DFT results

compound, symmetry, case, functional, result
monoclinic Al₂InB₂As₅, "Cm, No. 8", -, HSE06 hybrid DFT, conduction-band effective mass 0.31 mₑ
monoclinic Cd₄Hg₂S₃TeSe₂, "Cm, No. 8", under biaxial strain of -2.4% in the (001) plane, GGA-PBEsol, lowest q = 0 optical phonon frequency ν_opt (minus sign if imaginary) 20.75 cm^-1